Relaxed structures from a DFT study of CF2 adsorbed on bare Au(111)

They can include metastable forms and reference structures, such as a clean host or a free molecule. Learned potentials proposed many of the starting structures, and made any amorphous part.

A slab (Au64CF2), relaxed in r2SCAN+rVV10 with the first 32 atoms held:
67
Lattice="11.5975 0 0 -5.7987 10.0437 0 0 0 24" pbc="T T F"
Au 0 1.674 5
Au 2.899 1.674 5
Au 5.799 1.674 5
Au 8.698 1.674 5
Au -1.45 4.185 5
Au 1.45 4.185 5
Au 4.349 4.185 5
Au 7.248 4.185 5
Au -2.899 6.696 5
Au 0 6.696 5
Au 2.899 6.696 5
Au 5.799 6.696 5
Au -4.349 9.207 5
Au -1.45 9.207 5
Au 1.45 9.207 5
Au 4.349 9.207 5
Au 1.45 0.837 7.367
Au 4.349 0.837 7.367
Au 7.248 0.837 7.367
Au 10.148 0.837 7.367
Au 0 3.348 7.367
Au 2.899 3.348 7.367
Au 5.799 3.348 7.367
Au 8.698 3.348 7.367
Au -1.45 5.859 7.367
Au 1.45 5.859 7.367
Au 4.349 5.859 7.367
Au 7.248 5.859 7.367
Au -2.899 8.37 7.367
Au 0 8.37 7.367
Au 2.899 8.37 7.367
Au 5.799 8.37 7.367
Au 2.842 0.03 9.699
Au 5.751 0.035 9.711
Au 8.649 0.029 9.705
Au 11.542 0.033 9.713
Au 1.392 2.538 9.699
Au 4.296 2.543 9.715
Au 7.198 2.543 9.717
Au 10.098 2.543 9.706
Au 2.846 5.057 9.71
Au 5.747 5.056 9.716
Au 8.647 5.051 9.71
Au 4.294 7.572 9.703
Au 7.198 7.569 9.7
Au -0.058 5.078 9.762
Au -1.483 7.554 9.762
Au 1.363 7.553 9.775
Au -0.077 1.715 12.101
Au 2.82 1.72 12.107
Au 5.723 1.741 12.107
Au 8.625 1.725 12.106
Au -1.555 4.193 12.084
Au 1.415 4.178 12.065
Au 4.288 4.227 12.107
Au 7.16 4.228 12.107
Au -3.029 6.735 12.074
Au 2.888 6.739 12.081
Au 5.726 6.749 12.106
Au -4.431 9.259 12.096
Au -1.549 9.318 12.066
Au 1.397 9.314 12.087
Au 4.282 9.262 12.103
Au -0.053 6.758 12.197
C -0.131 6.701 14.206
F 0.481 5.853 14.971
F -0.802 7.507 14.967

A slab (Au64CF2), relaxed in r2SCAN+rVV10 with the first 32 atoms held:
67
Lattice="11.5975 0 0 -5.7987 10.0437 0 0 0 24" pbc="T T F"
Au 0 1.674 5
Au 2.899 1.674 5
Au 5.799 1.674 5
Au 8.698 1.674 5
Au -1.45 4.185 5
Au 1.45 4.185 5
Au 4.349 4.185 5
Au 7.248 4.185 5
Au -2.899 6.696 5
Au 0 6.696 5
Au 2.899 6.696 5
Au 5.799 6.696 5
Au -4.349 9.207 5
Au -1.45 9.207 5
Au 1.45 9.207 5
Au 4.349 9.207 5
Au 1.45 0.837 7.367
Au 4.349 0.837 7.367
Au 7.248 0.837 7.367
Au 10.148 0.837 7.367
Au 0 3.348 7.367
Au 2.899 3.348 7.367
Au 5.799 3.348 7.367
Au 8.698 3.348 7.367
Au -1.45 5.859 7.367
Au 1.45 5.859 7.367
Au 4.349 5.859 7.367
Au 7.248 5.859 7.367
Au -2.899 8.37 7.367
Au 0 8.37 7.367
Au 2.899 8.37 7.367
Au 5.799 8.37 7.367
Au 2.851 0.035 9.711
Au 5.75 0.029 9.705
Au 8.643 0.033 9.713
Au 11.54 0.03 9.698
Au 1.397 2.544 9.715
Au 4.298 2.544 9.717
Au 7.199 2.543 9.705
Au 10.091 2.538 9.699
Au -0.053 5.058 9.71
Au 2.847 5.056 9.716
Au 5.747 5.052 9.71
Au 1.394 7.572 9.703
Au 4.299 7.568 9.701
Au 8.64 5.077 9.761
Au -1.535 7.553 9.774
Au 7.216 7.554 9.764
Au -0.081 1.723 12.107
Au 2.823 1.743 12.107
Au 5.725 1.727 12.107
Au 8.62 1.716 12.101
Au -1.487 4.181 12.065
Au 1.386 4.229 12.107
Au 4.259 4.23 12.107
Au 7.142 4.193 12.082
Au -0.015 6.741 12.083
Au 5.67 6.736 12.079
Au 2.825 6.75 12.106
Au -4.451 9.322 12.066
Au -1.502 9.317 12.085
Au 1.383 9.263 12.103
Au 4.266 9.259 12.097
Au -2.96 6.761 12.197
C -3.01 6.724 14.207
F -2.505 5.805 14.968
F -3.553 7.616 14.974

A slab (Au64CF2), relaxed in rev-vdW-DF2 with the first 32 atoms held:
67
Lattice="11.688 0 0 -5.844 10.1221 0 0 0 24.1872" pbc="T T F"
Au 0 1.687 5.039
Au 2.922 1.687 5.039
Au 5.844 1.687 5.039
Au 8.766 1.687 5.039
Au -1.461 4.218 5.039
Au 1.461 4.218 5.039
Au 4.383 4.218 5.039
Au 7.305 4.218 5.039
Au -2.922 6.748 5.039
Au 0 6.748 5.039
Au 2.922 6.748 5.039
Au 5.844 6.748 5.039
Au -4.383 9.279 5.039
Au -1.461 9.279 5.039
Au 1.461 9.279 5.039
Au 4.383 9.279 5.039
Au 1.461 0.844 7.424
Au 4.383 0.844 7.424
Au 7.304 0.844 7.424
Au 10.227 0.844 7.424
Au 0 3.374 7.424
Au 2.922 3.374 7.424
Au 5.844 3.374 7.424
Au 8.766 3.374 7.424
Au -1.461 5.905 7.424
Au 1.461 5.905 7.424
Au 4.383 5.905 7.424
Au 7.304 5.905 7.424
Au -2.922 8.435 7.424
Au 0 8.435 7.424
Au 2.922 8.435 7.424
Au 5.844 8.435 7.424
Au 5.775 0 9.819
Au 8.741 0.038 9.754
Au 11.66 0.034 9.784
Au 4.33 2.545 9.788
Au 7.251 2.542 9.791
Au 1.414 2.561 9.786
Au 10.196 2.565 9.784
Au 2.858 5.088 9.786
Au 5.781 5.078 9.791
Au 8.712 5.06 9.777
Au -1.525 7.609 9.83
Au 1.375 7.617 9.816
Au 4.315 7.619 9.788
Au 7.235 7.623 9.772
Au -2.93 10.112 9.844
Au -0.066 5.139 9.853
Au -3.14 6.691 12.101
Au 1.512 9.392 12.1
Au -0.064 1.724 12.203
Au 2.834 1.718 12.195
Au 5.767 1.721 12.186
Au 8.721 1.75 12.196
Au -1.568 4.221 12.204
Au 1.378 4.243 12.201
Au 4.274 4.239 12.2
Au 7.17 4.208 12.201
Au 2.83 6.784 12.185
Au 5.701 6.764 12.202
Au -4.481 9.296 12.197
Au 4.35 9.32 12.197
Au -0.11 6.724 12.364
Au -1.573 9.344 12.388
C -0.804 8.042 13.919
F -1.728 7.521 14.741
F 0.141 8.561 14.717

A slab (Au64CF2), relaxed in vdW-DF2 with the first 32 atoms held:
67
Lattice="12.3119 0 0 -6.1559 10.6624 0 0 0 25.4784" pbc="T T F"
Au 0 1.777 5.308
Au 3.078 1.777 5.308
Au 6.156 1.777 5.308
Au 9.234 1.777 5.308
Au -1.539 4.443 5.308
Au 1.539 4.443 5.308
Au 4.617 4.443 5.308
Au 7.694 4.443 5.308
Au -3.078 7.109 5.308
Au 0 7.109 5.308
Au 3.078 7.109 5.308
Au 6.156 7.109 5.308
Au -4.617 9.774 5.308
Au -1.539 9.774 5.308
Au 1.539 9.774 5.308
Au 4.617 9.774 5.308
Au 1.539 0.889 7.821
Au 4.617 0.889 7.821
Au 7.694 0.889 7.821
Au 10.773 0.889 7.821
Au 0 3.554 7.821
Au 3.078 3.554 7.821
Au 6.156 3.554 7.821
Au 9.234 3.554 7.821
Au -1.539 6.22 7.821
Au 1.539 6.22 7.821
Au 4.617 6.22 7.821
Au 7.694 6.22 7.821
Au -3.078 8.886 7.821
Au 0 8.886 7.821
Au 3.078 8.886 7.821
Au 6.156 8.886 7.821
Au 9.239 0.045 10.224
Au -0.021 0.034 10.305
Au 4.553 2.648 10.298
Au 1.476 2.696 10.283
Au 7.628 2.663 10.312
Au 10.739 2.704 10.313
Au 6.056 5.332 10.303
Au 9.166 5.309 10.285
Au 2.971 5.37 10.294
Au 4.532 8.015 10.301
Au 7.607 8.031 10.273
Au -0.102 5.437 10.399
Au 1.388 8.039 10.376
Au -3.067 10.624 10.398
Au -0.079 10.613 10.386
Au -1.651 7.995 10.456
Au -3.536 6.913 12.741
Au 1.763 9.976 12.721
Au 6.043 1.745 12.839
Au 2.889 7.152 12.84
Au -0.113 1.787 12.905
Au 2.904 1.816 12.856
Au 9.187 1.913 12.9
Au 7.39 4.343 12.888
Au -1.714 4.434 12.893
Au 1.388 4.427 12.872
Au 4.386 4.428 12.871
Au 5.849 7.048 12.915
Au -4.757 9.735 12.874
Au 4.651 9.782 12.918
Au -0.178 6.944 13.159
Au -1.799 9.962 13.239
C -0.893 8.475 14.579
F 0.113 8.989 15.352
F -1.804 7.966 15.462
